First-principles data

With r2SCAN+rVV10, we obtain for Sr4Mn7As6Se2 (Cm) an energy of formation of -1.02 eV per atom. With PBE, we obtain for V3CO3 (#221) a largest atomic moment of 0.74 μB, a magnetisation of 0.11 T, a size of the spin polarisation at Fermi level of 10 % and a lead of parallel spins over the best other order of -5 meV per magnetic atom. Calculations on Ti2IrB2 (#127) with r²SCAN yield an energy of formation of -1.02 eV per atom. Calculations on Li4PtAs2 (#58) with r²SCAN yield a volume of 16.4 Å³ per atom.